Calculated properties

* stannite-type Cu2ZnSnS4, +0.8% biaxial strain in the (100) plane: DFT (PBE) c 11.05 Å, volumetric mass density 4.438 g cm⁻³, mean distance to the closest neighbouring atom 2.347 Å, distance from copper to the closest atom in its first coordination shell 2.319 Å, maximum first-shell bond length around copper 2.321 Å [measured: unstrained Cu2ZnSnS4 (kesterite, I-42m): a = 5.427, c = 10.848 Å (powder, X-ray diffraction), density 4.567 g/cm³ (powder, X-ray density, X-ray diffraction)]
* tetragonal HfZr2TiO8 [I-42m]: r2SCAN meta-GGA (remark: without LO-TO splitting) highest-frequency Γ mode without LO–TO splitting 751 cm⁻¹